Formula, Symmetry, Method, Energy spacing of the two uppermost valence bands [eV]
TlInS2, C2/c, r2SCAN+rVV10, 0.53
triclinic Nb10Sr22O47, P1, r²SCAN, 0.11
monoclinic MoTbO4Cl, C2/m, r²SCAN, 0.23
K2Ca2PoO6, C2/m, r²SCAN, 0.21
LiLa3GeS7, P63, r²SCAN, 0.04
C22H14F2, P-1, r2SCAN+rVV10, 0.00
monoclinic Tl3HSe2O8, C2/m, r²SCAN, 0.20
orthorhombic AlNS2Cl4, Pnma, r2SCAN+rVV10, 0.00
Cs2Pb2Cl5F, Amm2, r2SCAN+rVV10, 1.18
tetragonal Ca4AsSe2Cl, I4/mmm, r2SCAN+rVV10, 0.00
trigonal Bi2Rb2CsCl9, P-3m1, r2SCAN+rVV10, 1.03
monoclinic SnCdNa2O4, P2/m, r²SCAN, 0.24
cubic barium chloride, -, r2SCAN+rVV10, 0.14
monoclinic Rb2TeSe4, C2/m, r2SCAN+rVV10, 0.38
triclinic C24H30Dy2O18P6, P-1, r2SCAN+rVV10, 0.19
orthorhombic SrBa3Ge2, Ibam, r²SCAN, 0.00
monoclinic In2Rb3CsBr6, C2/m, r2SCAN+rVV10, 0.00
triclinic C26H26BrN3O3, P1, r2SCAN+rVV10, 0.21
InBr, Cmcm, r2SCAN+rVV10, 1.46
orthorhombic Sc2Cu3CsS5, Cmcm, r²SCAN, 0.01
trigonal NpScCaO6, P-31c, r²SCAN, 0.07
triclinic C9H13AgBr2N4S, P-1, r2SCAN+rVV10, 0.02
K3NdSm2Se6, C2/m, r2SCAN+rVV10, 0.00
tetragonal Na2RbCsS2, P4mm, r2SCAN+rVV10, 0.00